Simulation summary

Compound, Space group, Theory, Remark, Result
Na2Ca3Ta2O9, R32, r²SCAN, -, largest Pockels coefficient 1.58 pm/V; largest n3r 9.33 pm/V; largest n3r over the permittivity along the field 0.81 pm/V
CaMnTi(PO₄)₃, Cc, r2SCAN+U, without LO-TO splitting, highest zone-center phonon frequency 1197 cm-1